First-principles data

Within WC, Cr3Ge (Fm-3m) (remark: doubtful) is found to have an atomic volume of 12 Å^3/atom.